Relaxed structures from a DFT study of an ordered monolayer of the alcohol C10H5F17O (R-OH → RO* + ½ H2, R = 1H,1H,2H,2H-perfluorodecyl) on bare RuAl(110)

They can include metastable forms, forms that only their symmetry keeps from distorting, and reference structures, such as a clean host or a free molecule. Many lattices were held, and may come from another functional. Learned potentials proposed many of the starting structures, and made any amorphous part.

A slab (20 Al, 20 C, 34 F, 8 H, 2 O and 20 Ru atoms), relaxed in rev-vdW-DF2 with the first 20 atoms held:
104
Lattice="2.9768 8.4196 0 -5.9535 4.2098 0 0 0 42" pbc="T T F"
Ru -2.977 2.105 1
Ru 0 2.105 1
Al -4.465 4.21 1
Al -1.488 4.21 1
Al 1.488 4.21 1
Ru -2.977 6.315 1
Ru 0 6.315 1
Al -1.488 8.42 1
Al 1.488 8.42 1
Ru -2.977 10.524 1
Ru 0 0 3.105
Al -1.488 2.105 3.105
Ru -2.977 4.21 3.105
Ru 0 4.21 3.105
Al -4.465 6.315 3.105
Al -1.488 6.315 3.105
Al 1.488 6.315 3.105
Ru -2.977 8.42 3.105
Ru 0 8.42 3.105
Al -1.488 10.524 3.105
Ru -2.969 2.104 5.206
Ru 0.023 2.11 5.227
Al -4.456 4.201 5.22
Al -1.514 4.206 5.174
Ru -2.991 6.307 5.233
Ru -0.012 6.318 5.244
Al -4.453 8.432 5.19
Al -1.504 8.427 5.19
Al 1.506 8.432 5.185
Ru -2.987 10.539 5.206
Ru -0.064 4.149 7.242
Ru 0.025 8.43 7.242
Al -1.485 2.045 7.308
Ru -3.001 8.449 7.31
Al -1.465 10.449 7.282
Ru -2.95 12.534 7.334
Ru -2.945 4.14 7.367
Al -1.534 6.331 7.365
Al 1.472 6.291 7.402
Al -4.455 6.409 7.364
O -4.483 5.124 8.713
O -0.072 6.659 8.664
C -0.245 7.121 10.031
H -1.129 7.784 10.036
C -4.675 5.315 10.132
H 0.387 1.744 10.245
H -2.343 11.66 10.197
H 0.635 7.726 10.305
H -1.006 5.138 10.475
H -3.806 5.867 10.527
F -2.753 2.96 10.654
F 1.628 4.846 10.663
C -4.907 4.002 10.886
C -0.477 5.958 10.991
C -3.67 3.446 11.568
C 0.797 5.416 11.608
H -5.659 4.175 11.671
H -1.116 6.302 11.819
F -1.612 9.701 11.892
F -0.149 3.308 12.084
F 1.509 6.447 12.199
F -3.03 4.454 12.272
F 1.02 9.509 12.568
C -1.026 10.729 12.591
C 0.487 4.355 12.707
F -3.387 7.405 12.666
C 0.16 10.136 13.432
C -4.27 7.992 13.534
F -1.939 11.246 13.468
F -0.381 4.941 13.587
F -0.862 8.04 13.926
F -2.17 2.744 14.05
F -5.232 5.856 13.967
F -3.655 9.031 14.165
C -0.265 9.104 14.547
C -4.689 6.929 14.62
F 1.813 7.944 14.625
F -2.587 5.833 14.725
F 0.325 3.28 15.429
C 0.912 8.561 15.438
F -1.161 9.705 15.378
C -3.522 6.411 15.53
F -4.555 4.309 16.001
F -0.13 6.475 15.961
F -1.467 1.202 16.057
F -2.97 7.482 16.174
C -3.954 5.366 16.623
C 0.476 7.544 16.558
F -3.393 10.584 16.631
F -1.885 4.177 16.662
C 1.651 6.993 17.436
F -0.411 8.16 17.392
C -2.775 4.803 17.483
F -4.844 5.962 17.469
F -3.768 2.681 18.044
F 0.706 4.845 17.981
F -2.155 5.84 18.12
F 2.251 8.036 18.082
C 1.245 5.953 18.534
C -3.172 3.766 18.586
F -2.037 3.368 19.208
F -3.588 9.805 19.203
F 0.369 6.482 19.414
F -3.997 4.315 19.502

A slab (20 Al, 20 C, 34 F, 8 H, 2 O and 20 Ru atoms), relaxed in rev-vdW-DF2 with the first 20 atoms held:
104
Lattice="-8.9303 8.4196 0 -2.9768 -4.2098 0 0 0 42" pbc="T T F"
Ru -2.977 -2.105 1
Al -4.465 0 1
Al -1.488 0 1
Ru -8.93 2.105 1
Ru -5.954 2.105 1
Ru -2.977 2.105 1
Al -10.419 4.21 1
Al -7.442 4.21 1
Al -4.465 4.21 1
Ru -8.93 6.315 1
Al -4.465 -2.105 3.105
Al -1.488 -2.105 3.105
Ru -5.954 0 3.105
Ru -2.977 0 3.105
Ru 0 0 3.105
Al -7.442 2.105 3.105
Al -4.465 2.105 3.105
Ru -8.93 4.21 3.105
Ru -5.954 4.21 3.105
Al -7.442 6.315 3.105
Ru -2.977 -2.112 5.215
Al -7.434 0.005 5.164
Al -4.45 -0.017 5.182
Al -1.483 -0.008 5.177
Al -10.418 4.219 5.177
Al -7.467 4.228 5.181
Ru -8.929 6.323 5.216
Ru -8.925 2.107 5.258
Ru -5.951 2.112 5.256
Ru -2.983 2.099 5.259
Ru -5.942 0.174 7.236
Ru -5.96 4.025 7.219
Al -1.49 -2.104 7.317
Ru -2.93 -0.035 7.268
Ru -11.897 4.202 7.276
Ru -8.984 4.252 7.287
Al -4.445 -2.027 7.353
Al -7.446 6.223 7.355
Al -7.563 2.057 7.483
Al -4.337 2.145 7.5
O -2.804 1.799 8.729
O -9.047 2.415 8.715
H -8.228 7.241 9.918
H -1.969 0.433 10.028
C -2.468 1.41 10.092
C -9.127 2.44 10.167
H -4.576 0.981 10.443
H -4.714 -2.069 10.481
H -6.198 5.604 10.508
H -8.204 2.901 10.553
C -10.365 3.225 10.614
H -10.171 4.309 10.608
F -4.42 3.576 10.868
C -3.682 1.302 11.008
C -3.988 2.593 11.742
F -1.231 -1.032 11.845
H -3.482 0.53 11.767
F -8.182 5.655 11.968
C -7.825 6.997 11.992
F -6.276 2.239 12.228
F -2.907 -3.508 12.319
F -5.816 -1.126 12.343
C -9.051 7.783 12.556
C -5.069 2.412 12.857
F -9.768 2.916 12.894
F -5.286 4.756 13.233
F -4.773 1.267 13.547
C -5.186 3.57 13.904
F -2.741 -1.098 14.001
F -7.541 3.708 14.116
C -9.305 7.589 14.093
F -1.938 0.967 14.203
F -9.201 6.259 14.384
C -1.778 -0.334 14.597
F -4.045 3.578 14.649
F -11.306 4.062 14.757
C -6.432 3.44 14.858
F -6.5 2.155 15.323
F -6.364 5.683 15.646
F -4.366 -0.378 15.95
C -6.415 4.395 16.102
C -1.975 -0.414 16.155
F -8.808 4.257 16.325
F -1.892 -1.727 16.526
F -3.339 1.507 16.515
C -3.342 0.151 16.68
F -0.976 0.292 16.755
F -5.301 4.136 16.844
C -7.658 4.242 17.055
F -8.1 6.536 17.525
F -7.557 3.037 17.692
F -5.843 0.699 18.077
C -7.767 5.365 18.141
C -3.614 -0.172 18.195
F -4.012 -1.471 18.302
F -10.038 4.798 18.72
C -4.727 0.718 18.841
F -6.565 5.521 18.768
F -2.474 -0.002 18.926
F -4.311 1.994 18.986
C -8.834 5.099 19.257
F -8.96 6.22 20.002
F -5.027 0.222 20.061
F -8.446 4.087 20.062

A slab (20 Al, 20 C, 34 F, 8 H, 2 O and 20 Ru atoms), relaxed in rev-vdW-DF2 with the first 20 atoms held:
104
Lattice="2.9768 8.4196 0 -5.9535 4.2098 0 0 0 42" pbc="T T F"
Ru -2.977 2.105 1
Ru 0 2.105 1
Al -4.465 4.21 1
Al -1.488 4.21 1
Al 1.488 4.21 1
Ru -2.977 6.315 1
Ru 0 6.315 1
Al -1.488 8.42 1
Al 1.488 8.42 1
Ru -2.977 10.524 1
Ru 0 0 3.105
Al -1.488 2.105 3.105
Ru -2.977 4.21 3.105
Ru 0 4.21 3.105
Al -4.465 6.315 3.105
Al -1.488 6.315 3.105
Al 1.488 6.315 3.105
Ru -2.977 8.42 3.105
Ru 0 8.42 3.105
Al -1.488 10.524 3.105
Ru -2.975 2.109 5.213
Ru 0.005 2.107 5.204
Al -4.462 4.206 5.191
Al -1.494 4.202 5.189
Al 1.486 4.214 5.17
Al -1.481 8.437 5.182
Al 1.485 8.429 5.193
Ru -2.985 10.527 5.207
Ru -2.958 6.312 5.262
Ru -0.016 6.323 5.269
Ru -2.996 8.493 7.247
Al -1.479 2.069 7.321
Ru -2.96 4.13 7.289
Ru 0.026 4.116 7.255
Al -4.431 6.284 7.342
Ru -0.032 8.483 7.28
Al -1.505 10.541 7.312
Ru -2.974 12.625 7.281
Al 1.464 6.333 7.358
Al -1.479 6.297 7.505
O -3.019 6.017 8.715
O 0.059 6.671 8.732
H -4.01 3.999 10.028
C -3.444 6.1 10.112
H -4.396 6.657 10.112
C 0.361 6.976 10.128
H -3.907 9.825 10.095
H 0.957 7.903 10.15
H 0.51 4.889 10.631
F -1.517 3.706 10.665
C 1.136 5.791 10.698
H -2.703 6.698 10.656
H -0.582 7.149 10.669
C -3.683 4.744 10.778
C -2.477 4.212 11.531
H -4.501 4.86 11.508
F -0.376 10.454 11.854
C 1.57 5.992 12.134
F -2.582 8.664 12.079
F -1.873 5.243 12.224
F -3.426 11.199 12.221
F -4.625 7.859 12.413
F -0.797 1.872 12.642
C -2.835 3.091 12.561
C -3.772 8.889 12.73
F 0.517 6.389 12.925
F -3.811 3.59 13.379
C -1.657 2.564 13.457
F -1.004 3.632 13.996
F 0.213 8.986 14.115
F -1.752 7.244 14.181
C -3.518 8.848 14.272
F -3.816 6.482 14.433
C -2.091 1.628 14.644
F -2.637 9.846 14.577
F -0.052 0.387 14.716
C -2.946 7.475 14.79
F 1.259 4.873 14.916
C -0.901 1.09 15.52
F -2.923 2.33 15.465
F -0.244 2.164 16.047
F -1.039 5.715 16.216
F 1.037 7.471 16.183
C -2.736 7.403 16.346
F -3.129 5.054 16.53
F -1.839 8.37 16.703
C 1.647 8.573 16.709
F -2.208 11.64 16.842
C -2.208 6.01 16.852
F -3.923 7.652 16.964
F 0.764 9.239 17.509
C 2.833 8.088 17.612
F -5.506 4.964 18.191
F -0.432 4.07 18.287
F 1.869 5.989 18.294
C -1.951 5.939 18.396
F -0.947 6.808 18.715
F -2.533 3.631 18.765
C 2.439 7.116 18.773
C -1.532 4.524 18.924
F -3.078 6.302 19.072
F -2.385 10.985 19.436
F 1.592 7.71 19.64
F -1.255 4.63 20.243

A slab (12 Al, 10 C, 17 F, 4 H, 1 O and 12 Ru atoms), relaxed in rev-vdW-DF2 with the first 12 atoms held:
56
Lattice="-5.9535 4.2098 0 -2.9768 -4.2098 0 0 0 42" pbc="T T F"
Ru -2.977 -2.105 1
Al -7.442 0 1
Al -4.465 0 1
Al -1.488 0 1
Ru -5.954 2.105 1
Ru -2.977 2.105 1
Al -4.465 -2.105 3.105
Al -1.488 -2.105 3.105
Ru -5.954 0 3.105
Ru -2.977 0 3.105
Ru 0 0 3.105
Al -4.465 2.105 3.105
Ru -2.976 -2.104 5.243
Al -7.425 -0.008 5.187
Al -4.485 0.001 5.194
Al -1.485 -0.002 5.189
Ru -5.955 2.109 5.215
Ru -2.974 2.094 5.22
Ru -5.965 -0.022 7.31
Ru -2.978 0.069 7.265
Al -4.479 2.089 7.335
Ru -5.939 4.153 7.265
Al -4.451 -2.101 7.376
Al -7.427 2.123 7.363
O -2.937 -2.142 8.681
C -3.034 -2.072 10.133
H -0.474 0.035 10.077
F -6.582 0.765 10.164
H -4.008 -1.618 10.368
H -2.24 -1.402 10.5
C -2.959 -3.46 10.767
F -4.528 3.046 10.798
C -7.513 0.197 11.02
H -3.523 -3.474 11.715
F -4.66 0.387 11.919
F -5.608 -1.524 12.546
C -6.982 0.425 12.472
F -6.947 1.781 12.699
C -5.562 -0.174 12.777
F -7.882 -0.132 13.339
F -2.726 -0.108 13.637
C -5.036 0.044 14.245
F -3.74 -1.966 14.314
C -3.634 -0.619 14.523
F -4.931 1.386 14.469
F -5.939 -0.486 15.119
F -0.766 -0.543 15.382
F -1.78 -2.412 16.032
C -3.079 -0.396 15.978
C -1.685 -1.066 16.243
F -2.95 0.945 16.197
F -3.973 -0.908 16.872
C -1.117 -0.868 17.689
F -5.869 2.721 17.754
F -0.942 0.442 17.966
F -1.934 -1.41 18.615

A slab (12 Al, 10 C, 17 F, 4 H, 1 O and 12 Ru atoms), relaxed in rev-vdW-DF2 with the first 12 atoms held:
56
Lattice="-5.9535 4.2098 0 -2.9768 -4.2098 0 0 0 42" pbc="T T F"
Ru -2.977 -2.105 1
Al -7.442 0 1
Al -4.465 0 1
Al -1.488 0 1
Ru -5.954 2.105 1
Ru -2.977 2.105 1
Al -4.465 -2.105 3.105
Al -1.488 -2.105 3.105
Ru -5.954 0 3.105
Ru -2.977 0 3.105
Ru 0 0 3.105
Al -4.465 2.105 3.105
Ru -5.954 -2.081 5.207
Ru -2.962 -2.102 5.22
Al -7.465 -0.008 5.206
Al -4.441 0.022 5.204
Al -1.496 0.021 5.189
Ru -5.97 2.099 5.229
Al -4.425 -2.037 7.286
Ru -5.948 -0.057 7.29
Ru -0.115 -0.041 7.326
Ru -2.894 0.067 7.329
Al -7.496 1.893 7.347
Al -4.463 2.068 7.336
O -1.548 -1.101 8.752
H -2.689 -2.94 10.046
C -1.673 -1.045 10.19
F -5.794 1.091 10.197
H -2.457 -0.306 10.421
H -0.719 -0.687 10.603
C -2.057 -2.407 10.78
F -7.206 -0.433 10.979
C -6.833 0.892 11.091
H -2.653 -2.277 11.699
F -3.935 1.158 12.059
F -4.858 -0.844 12.355
C -6.263 1.08 12.535
C -4.847 0.455 12.792
F -6.178 2.427 12.795
F -7.168 0.538 13.407
F -2.055 0.5 13.712
F -2.989 -1.459 14.199
C -4.382 0.468 14.295
C -2.947 -0.132 14.532
F -4.388 1.762 14.731
F -5.268 -0.259 15.033
F -6.07 4.034 15.409
C -2.422 -0.004 16.009
F -7.115 2.168 16.022
C -1.042 -0.702 16.261
F -2.282 1.321 16.305
F -3.341 -0.555 16.855
C -0.472 -0.546 17.711
F -5.246 3.003 17.77
F -3.23 -3.458 18.011
F -1.312 -1.075 18.625

A slab (12 Al, 10 C, 17 F, 4 H, 1 O and 12 Ru atoms), relaxed in rev-vdW-DF2 with the first 12 atoms held:
56
Lattice="-5.9535 4.2098 0 -2.9768 -4.2098 0 0 0 42" pbc="T T F"
Ru -2.977 -2.105 1
Al -7.442 0 1
Al -4.465 0 1
Al -1.488 0 1
Ru -5.954 2.105 1
Ru -2.977 2.105 1
Al -4.465 -2.105 3.105
Al -1.488 -2.105 3.105
Ru -5.954 0 3.105
Ru -2.977 0 3.105
Ru 0 0 3.105
Al -4.465 2.105 3.105
Al -7.431 -0.022 5.195
Al -4.507 -0.026 5.184
Al -1.449 -0.03 5.168
Ru -5.949 2.092 5.21
Ru -2.974 2.061 5.24
Ru -2.983 -2.1 5.25
Ru -2.941 0.191 7.209
Al -1.477 -2.024 7.332
Ru -8.916 -0.005 7.28
Ru -5.964 -0.002 7.313
Al -4.528 2.14 7.363
Al -4.374 -1.98 7.459
O -2.88 -2.385 8.693
H -7.196 0.149 9.959
H -6.557 1.812 10.038
C -2.756 -2.517 10.141
H -3.561 -3.18 10.497
C -7.324 1.134 10.45
H -2.891 -1.516 10.581
F -4.746 1.327 11.532
F -5.468 -0.769 11.685
C -7.058 0.981 11.928
C -5.6 0.493 12.212
F -7.947 0.092 12.493
F -7.222 2.194 12.571
F -2.866 0.288 13.102
F -3.933 -1.559 13.743
C -5.167 0.475 13.719
C -3.782 -0.224 13.982
F -5.097 1.768 14.147
F -6.121 -0.182 14.438
F -0.918 -0.233 14.915
C -3.231 -0.029 15.443
F -2.013 -2.091 15.471
C -1.872 -0.76 15.738
F -3.038 1.304 15.659
F -4.175 -0.495 16.313
F -7.932 -0.613 16.797
C -1.375 -0.624 17.219
F -5.901 1.65 17.191
C -5.919 2.966 17.5
F -1.309 0.695 17.564
F -2.262 -1.255 18.043
F -5.652 3.104 18.818

A slab (28 Al, 20 C, 34 F, 8 H, 2 O and 28 Ru atoms), relaxed in rev-vdW-DF2 with the first 28 atoms held:
120
Lattice="-8.9303 4.2098 0 -2.9768 -8.4196 0 0 0 42" pbc="T T F"
Ru -5.954 -6.315 1
Ru -2.977 -6.315 1
Al -10.419 -4.21 1
Al -7.442 -4.21 1
Al -4.465 -4.21 1
Al -1.488 -4.21 1
Ru -8.93 -2.105 1
Ru -5.954 -2.105 1
Ru -2.977 -2.105 1
Al -7.442 0 1
Al -4.465 0 1
Al -1.488 0 1
Ru -8.93 2.105 1
Ru -5.954 2.105 1
Al -4.465 -6.315 3.105
Ru -8.93 -4.21 3.105
Ru -5.954 -4.21 3.105
Ru -2.977 -4.21 3.105
Al -10.419 -2.105 3.105
Al -7.442 -2.105 3.105
Al -4.465 -2.105 3.105
Al -1.488 -2.105 3.105
Ru -8.93 0 3.105
Ru -5.954 0 3.105
Ru -2.977 0 3.105
Ru 0 0 3.105
Al -7.442 2.105 3.105
Al -4.465 2.105 3.105
Ru -5.961 -6.309 5.202
Ru -2.971 -6.317 5.198
Al -10.412 -4.204 5.197
Al -7.448 -4.217 5.201
Al -4.458 -4.219 5.199
Al -1.498 -4.209 5.192
Ru -8.925 -2.099 5.211
Ru -5.946 -2.114 5.248
Ru -2.972 -2.107 5.219
Al -7.445 0 5.18
Al -4.451 -0.002 5.186
Al -1.497 0.01 5.195
Ru -5.964 2.097 5.219
Ru -8.937 2.11 5.261
Ru -5.957 0.083 7.249
Ru -2.996 -8.378 7.274
Al -7.435 -6.297 7.319
Al -4.46 -6.322 7.278
Ru -5.935 -4.259 7.291
Ru -8.931 -4.21 7.303
Ru -2.964 -4.201 7.299
Al -10.437 -2.133 7.318
Ru -8.924 -0.092 7.264
Ru -2.992 -0.011 7.3
Al -7.421 -2.117 7.37
Al -4.445 -2.091 7.389
Al -1.498 -2.12 7.427
Al -7.465 2.109 7.414
O -5.932 -2.319 8.666
O -8.945 2.436 8.73
H -7.69 -3.429 10.118
C -5.888 -2.214 10.118
C -8.951 2.894 10.11
F -5.65 -5.191 10.22
H -8.246 3.739 10.188
H -1.034 -0.945 10.338
F -9.113 -0.341 10.263
H -4.846 -2.381 10.437
H -6.168 -1.179 10.37
C -6.856 -3.185 10.8
H -7.512 1.436 10.842
F -1.835 -3.234 10.968
C -8.514 1.817 11.098
F -8.301 -5.577 11.241
C -9.451 0.622 11.201
C -6.197 -4.466 11.266
F -3.81 0.758 11.304
H -7.284 -2.707 11.695
F -9.874 -2.27 11.885
C -7.179 -5.409 12.018
F -5.159 -4.171 12.128
H -8.442 2.299 12.088
C -3.654 1.584 12.385
C -9.4 -0.046 12.61
F -5.303 -6.758 12.685
F -2.636 -5.261 12.656
C -10.247 -1.344 12.824
F -5.002 -1.235 12.865
F -8.084 -0.358 12.875
F -7.558 -4.773 13.171
F -11.393 -3.834 13.409
F -2.888 -0.901 13.46
F -9.811 0.895 13.515
F -5.74 1.178 13.467
C -4.398 0.949 13.611
C -4.183 -0.599 13.759
C -10.062 -2.008 14.238
F -8.813 -2.561 14.287
F -3.749 -3.29 14.479
C -11.125 -3.127 14.551
F -5.934 -3.005 14.777
F -3.959 1.56 14.75
F -3.344 -6.739 14.975
F -9.742 -4.995 15.084
F -10.156 -1.059 15.213
C -4.515 -1.137 15.196
C -4.698 -2.692 15.257
F -0.766 -1.141 15.291
F -5.673 -0.551 15.621
C -10.643 -4.139 15.651
F -3.505 -0.783 16.043
F -7.958 1.202 16.085
C -8.825 3.435 16.278
F -5.007 -4.583 16.66
F -10.026 -3.445 16.651
C -4.577 -3.301 16.693
C -8.351 2.124 16.99
F -3.295 -3.291 17.115
F -0.556 -0.011 17.191
F -5.34 -2.606 17.568
F -9.38 1.615 17.701
F -7.325 2.385 17.831

A slab (28 Al, 20 C, 34 F, 8 H, 2 O and 28 Ru atoms), relaxed in rev-vdW-DF2 with the first 28 atoms held:
120
Lattice="8.9303 8.4196 0 -5.9535 4.2098 0 0 0 42" pbc="T T F"
Ru -2.977 2.105 1
Ru 0 2.105 1
Al -4.465 4.21 1
Al -1.488 4.21 1
Al 1.488 4.21 1
Al 4.465 4.21 1
Ru -2.977 6.315 1
Ru 0 6.315 1
Ru 2.977 6.315 1
Ru 5.954 6.315 1
Al 1.488 8.42 1
Al 4.465 8.42 1
Al 7.442 8.42 1
Ru 2.977 10.524 1
Ru 0 0 3.105
Al -1.488 2.105 3.105
Al 1.488 2.105 3.105
Ru -2.977 4.21 3.105
Ru 0 4.21 3.105
Ru 2.977 4.21 3.105
Al -1.488 6.315 3.105
Al 1.488 6.315 3.105
Al 4.465 6.315 3.105
Ru 0 8.42 3.105
Ru 2.977 8.42 3.105
Ru 5.954 8.42 3.105
Al 1.488 10.524 3.105
Al 4.465 10.524 3.105
Ru 0 2.098 5.217
Al -4.464 4.214 5.19
Al -1.481 4.195 5.199
Al 1.49 4.198 5.203
Al 4.45 4.209 5.186
Ru -2.97 6.309 5.202
Ru -0.002 6.31 5.241
Ru 2.976 6.316 5.213
Ru 5.952 6.305 5.214
Al 1.495 8.414 5.185
Al 4.473 8.412 5.199
Al 7.432 8.422 5.195
Ru 2.976 10.528 5.242
Ru 5.945 10.524 5.202
Ru 0.006 0.079 7.27
Al -1.513 2.123 7.318
Al 1.514 2.13 7.32
Ru -2.985 4.221 7.29
Ru -0.001 4.156 7.291
Ru 3 4.228 7.303
Al 4.458 6.344 7.349
Ru 2.966 8.37 7.276
Ru 5.945 8.435 7.303
Ru -0.005 8.509 7.257
Al -1.496 6.322 7.364
Al 1.486 6.321 7.365
Al 4.467 10.536 7.374
Al 1.489 10.555 7.373
O -0.013 6.087 8.639
O 2.964 10.615 8.664
H -5.518 4.353 9.744
H 0.037 8.204 9.79
C -0.003 6.054 10.096
C 2.972 10.678 10.126
H -0.907 5.514 10.421
H 0.88 5.476 10.407
F 6.792 8.535 10.481
H 3.799 10.04 10.472
H 2.024 10.245 10.482
C 0.046 7.49 10.644
C 3.161 12.123 10.611
F -0.235 2.273 10.915
F 4.66 5.874 10.877
F -2.328 7.551 10.891
H 0.97 7.672 11.213
H -4.925 3.772 11.313
C 7.901 8.476 11.313
F -2.682 2.849 11.405
C -1.133 7.812 11.535
C -0.786 1.483 11.889
C 4.815 5.093 11.993
F 3.414 7.734 12.277
F 7.555 7.661 12.373
C -2.055 2.217 12.45
F 0.099 9.557 12.527
F 2.495 5.17 12.575
F -1.102 7.015 12.664
F 0.131 1.355 12.899
F -3.073 5.096 12.874
F 6.011 9.726 12.979
F -0.668 4.034 13.12
C 3.736 5.502 13.054
C 3.733 7.032 13.413
C -1.717 3.274 13.56
F 4.988 7.378 13.813
F 2.747 9.743 13.83
C -2.911 4.231 13.915
F -4.051 3.482 14.044
F 1.457 7.213 14.086
F 3.975 4.797 14.194
F 2.058 2.777 14.495
C 2.722 7.456 14.541
F -1.346 2.604 14.687
C 2.841 8.972 14.955
C -2.702 5.038 15.248
F -1.479 5.645 15.196
F 7.691 7.568 15.304
F 0.516 9.285 15.446
C -3.799 6.118 15.541
F 4.068 9.169 15.523
F 0.96 1.266 15.7
F 2.943 6.7 15.654
C 1.759 9.462 15.976
F -2.716 4.158 16.292
C 1.872 10.973 16.38
F 3.541 3.477 16.733
C 2.395 2.77 16.826
F 1.362 3.637 16.947
F 3.054 11.231 16.979
F 1.864 8.724 17.119
F 6.828 7.04 17.251
F -3.51 6.206 17.93

A slab (28 Al, 20 C, 34 F, 8 H, 2 O and 28 Ru atoms), relaxed in rev-vdW-DF2 with the first 28 atoms held:
120
Lattice="8.9303 8.4196 0 -5.9535 4.2098 0 0 0 42" pbc="T T F"
Ru -2.977 2.105 1
Ru 0 2.105 1
Al -4.465 4.21 1
Al -1.488 4.21 1
Al 1.488 4.21 1
Al 4.465 4.21 1
Ru -2.977 6.315 1
Ru 0 6.315 1
Ru 2.977 6.315 1
Ru 5.954 6.315 1
Al 1.488 8.42 1
Al 4.465 8.42 1
Al 7.442 8.42 1
Ru 2.977 10.524 1
Ru 0 0 3.105
Al -1.488 2.105 3.105
Al 1.488 2.105 3.105
Ru -2.977 4.21 3.105
Ru 0 4.21 3.105
Ru 2.977 4.21 3.105
Al -1.488 6.315 3.105
Al 1.488 6.315 3.105
Al 4.465 6.315 3.105
Ru 0 8.42 3.105
Ru 2.977 8.42 3.105
Ru 5.954 8.42 3.105
Al 1.488 10.524 3.105
Al 4.465 10.524 3.105
Ru 0.001 2.102 5.219
Al -4.462 4.217 5.191
Al -1.484 4.198 5.198
Al 1.492 4.201 5.201
Al 4.451 4.214 5.183
Ru -2.968 6.313 5.204
Ru -0.002 6.311 5.243
Ru 2.976 6.319 5.213
Ru 5.952 6.308 5.214
Al 1.493 8.418 5.183
Al 4.473 8.415 5.196
Al 7.434 8.424 5.194
Ru 2.978 10.53 5.243
Ru 5.947 10.524 5.201
Ru 0.006 0.08 7.272
Al -1.513 2.119 7.32
Al 1.518 2.125 7.325
Ru -2.981 4.218 7.294
Ru 0.001 4.152 7.289
Ru 3.003 4.224 7.3
Ru 2.967 8.367 7.272
Ru 5.944 8.433 7.3
Ru -0.005 8.51 7.255
Al -1.495 6.319 7.377
Al 1.484 6.318 7.361
Al 4.458 6.341 7.354
Al 4.467 10.536 7.376
Al 1.487 10.553 7.372
O 0.002 6.067 8.647
O 2.959 10.612 8.667
H -5.525 4.337 9.767
H 0.314 8.13 9.89
C 0.083 5.98 10.099
C 2.962 10.661 10.127
H 0.978 5.386 10.34
H -0.805 5.433 10.453
F 6.77 8.51 10.457
H 3.794 10.027 10.471
H 2.016 10.219 10.479
C 3.139 12.103 10.625
C 0.181 7.389 10.707
F -2.198 7.602 10.752
F -0.253 2.245 10.933
F 4.921 5.863 10.963
H -4.963 3.75 11.345
C 7.865 8.45 11.306
F -2.689 2.862 11.372
H 1.053 7.472 11.372
C -1.049 7.759 11.504
C -0.831 1.455 11.891
C 4.949 5.013 12.039
F 3.49 7.661 12.305
C -2.11 2.196 12.424
F 7.503 7.631 12.36
F 2.599 5.125 12.485
F -1.166 6.918 12.596
F 0.2 9.375 12.675
F 0.063 1.319 12.92
F -3.152 5.047 12.889
F 5.923 9.707 12.899
C 3.815 5.421 13.044
F -0.729 3.984 13.167
C 3.819 6.945 13.428
C -1.793 3.223 13.568
F 5.076 7.284 13.823
F 2.753 9.639 13.849
C -2.985 4.178 13.926
F -4.122 3.427 14.057
F 3.971 4.687 14.18
F 1.552 7.059 14.152
F 1.975 2.726 14.525
C 2.82 7.351 14.574
F -1.452 2.522 14.687
C 2.902 8.874 14.972
F -1.56 5.615 15.185
C -2.772 4.989 15.257
F 7.679 7.437 15.341
F 0.581 9.12 15.531
F 4.139 9.109 15.502
C -3.879 6.056 15.562
F 0.884 1.196 15.713
F 3.094 6.619 15.69
C 1.835 9.337 16.023
F -2.759 4.113 16.304
C 1.917 10.852 16.417
F 3.467 3.385 16.788
C 2.308 2.695 16.856
F 1.287 3.576 16.967
F 3.11 11.146 16.977
F 1.993 8.609 17.166
F 6.894 6.896 17.318
F -3.628 6.122 17.956
